Q: What does r2SCAN give for TaW2Pd (210) (space group P4_2/mmc, no. 131)?
A: The E_vac − E_F is 4.49 eV.

Task: estimate the r2SCAN result for Ti7C6 (2-15) (space group P-1, no. 2).
Answer: surface energy γ 1.99 J m⁻²

Task: estimate the r2SCAN result for LiPtSb2 (0001) (space group P-3m1, no. 164) (another cut).
Answer: surface energy γ 0.52 J m⁻²

Task: estimate the r2SCAN result for LiV7O16 (space group Pm).
Answer: V/N 11.3 Å³/atom

Q: What does r2SCAN give for the (10-11) facet of Nd2O3 (neodymium(III) oxide) (space group P-3m1, no. 164)?
A: The surface energy γ is 1.22 J m⁻².

Task: estimate the r²SCAN+rVV10 result for the (131) surface of Rh3SbTe2 (space group Cmcm).
Answer: E_vac − E_F 4.71 eV

Task: estimate the r²SCAN+U result for Zn11Mn6Fe6O32 (space group R32, no. 155).
Answer: shear elastic modulus 70 GPa and Young's modulus 185 GPa

Task: estimate the r²SCAN+U result for NiGeTeO6 (space group P312, no. 149).
Answer: bulk elastic modulus 160 GPa

Q: What does r2SCAN give for Th3Ni (space group Cmcm, no. 63) (no spin)?
A: The V/N is 26.9 Å³/atom.

Q: What does r2SCAN give for the (112) facet of CuV2O6 (copper metavanadate) (space group I-42d, no. 122) (remark: may be polar)?
A: The surface energy γ is 0.50 J m⁻².

Q: What does r²SCAN+rVV10 give for Mg29Ga2Te32 (space group P-42m)?
A: The shear elastic modulus is 13 GPa and the Young's modulus is 34 GPa.

Q: What does r2SCAN give for Ti2Nb3Al2Si2 (space group Pnma)?
A: The V/N is 16.5 Å³/atom.

Task: estimate the r²SCAN with independent particles and HSE06's gap, at long wavelengths result for enargite-type copper thiophosphate (gap: HSE06, wavelength: 589, thickness: 500).
Answer: static refractive index in the independent-particle approximation 2.79 and static birefringence Δn (IPA) 0.064

Q: What does r²SCAN+rVV10 give for v(As) (q = 0) in RhAsSe (space group P2_1, no. 4)?
A: The change in total supercell magnetisation on introducing a vacancy is 1 μ_B.

Q: What does r2SCAN give for CaHfO3 (space group Im-3)?
A: The total magnetic moment per atom is 0.00 Bohr magnetons per atom.

Task: estimate the r²SCAN+rVV10 result for MoAs23Te24Se24 (space group P1, no. 1).
Answer: total magnetic moment per atom 0.00 Bohr magnetons per atom